Simulation summary

Compound, Symmetry, Method, Result
Hf3C2, No. 164, DFT (PBEsol), elastic stiffness coefficient c33 284.7 GPa; elastic stiffness coefficient c44 36.03 GPa; ν_VRH 0.312
ReNi4, No. 87, DFT (PBEsol), elastic stiffness coefficient c33 381.8 GPa; elastic stiffness coefficient c44 181.5 GPa; ν_VRH 0.298; polycrystalline longitudinal elastic wave velocity v_l 5.955 km s⁻¹; polycrystalline transverse sound velocity 3.195 km s⁻¹; Debye temperature from elastic constants 476.5 K
Sc4AlC2Pb, No. 187, DFT (r2SCAN), elastic stiffness coefficient c33 197.3 GPa; elastic stiffness coefficient c44 55.44 GPa; ν_VRH 0.214; polycrystalline longitudinal elastic wave velocity v_l 6.051 km s⁻¹; polycrystalline transverse sound velocity 3.651 km s⁻¹; Debye temperature from elastic constants 456.7 K
Lu5Cu4Al, No. 123, DFT (r2SCAN), elastic stiffness coefficient c33 123.1 GPa; elastic stiffness coefficient c44 53.38 GPa; ν_VRH 0.276; polycrystalline longitudinal elastic wave velocity v_l 3.781 km s⁻¹; polycrystalline transverse sound velocity 2.102 km s⁻¹; Debye temperature from elastic constants 258.7 K